{"compound": "(111)-oriented bixbyite In2O3 with a bare surface", "system": "C atom (bonded to H, N and C; one of 2 alike) of intact adsorbed pyridine, coverage 0.56 per nm²", "method": "r²SCAN ΔSCF on r²SCAN+rVV10 geometries", "remark": "not checked against measurements", "initial-state part of the C 1s shift (relative to C bonded to H, N and C in gaseous pyridine) [eV]": 1.47}
{"compound": "the reaction Ir(acac)(CO)2* → Ir(acac)(CO)* + CO* on Ir(211) precovered with 5.5 H per nm²", "system": "1.82 nm² cell, acac: acetylacetonate", "method": "harmonic transition-state theory on r²SCAN+rVV10//rev-vdW-DF2", "remark": "the same calculation in rev-vdW-DF2 missed its lab check on clean surfaces' barriers; may be too fast, as any rise to the separated fragments isn't counted", "log10(reaction probability per collision from the gas) at 300 °C, site blocking by the layer ignored": 0.0}